When KReF6 [Fm-3m] is calculated with WC, the spin polarization near E_F is 100 % and the maximum local spin moment is 1.367 μ_B.